Simulation summary

According to DFT (PBEsol), a (1 0 0) slab of Ag2CuSn [P21/m] (film thickness 9.8 Å) has an E_surf of 0.80 J/m².
At the DFT (PBE) level, the (100) surface of TiTaAl4 [P2/m] (18.1 Å film) (remark: doubtful: it includes the strain energy of another functional's geometry) shows an E_surf of 1.69 J/m².